First-principles data

According to PBE0-D3(BJ)//ωB97X-D3(BJ), the gas-phase dissociative ionization e⁻ + B(iPr)Cl2 → B(iPr)Cl⁺ + Cl + 2 e⁻ (remark: not checked against measurements) has a thermochemical threshold energy at 0 K of 11.68 eV. According to CCSD(T)//ωB97X-D3(BJ), the gas-phase dissociative electron attachment e⁻ + Ta(NEt)H3 → Ta(NEt)H2⁻ + H (remark: not checked against measurements; a ground state's spin is unsure) has a thermochemical threshold energy at 0 K of 2.65 eV. At the PBE0-D3(BJ)//ωB97X-D3(BJ) level, the gas-phase dissociative electron attachment e⁻ + dmap → (CH3)2NCH2CHCH3⁻ + O (parent molecule: 1-dimethylamino-2-propoxyl radical) (remark: not checked against measurements) shows a thermochemical threshold energy at 0 K of 4.10 eV. According to CCSD(T)//ωB97X-D3(BJ), Cl⁺ fragment ion production via e⁻ + IrCl(CO)₃ → Ir(CO)₃ + Cl⁺ + 2e⁻ in the gas phase (remark: not checked against measurements) has a thermochemical threshold energy at 0 K of 16.91 eV.